Q: What does r2SCAN give for Y2TiIr3 in P4/mmm, #123?
A: The elastic modulus C33 is 292.2 GPa, the elastic modulus C44 is 59.70 GPa, the νH is 0.325, the polycrystalline longitudinal elastic wave velocity vl is 4.519 km/s, the transverse elastic wave velocity in the polycrystal is 2.302 km/s and the θD^el is 292.1 K.

Task: estimate the HSE06 result for VMo3SSe7 in P3m1.
Answer: net magnetization 0.08 μB per atom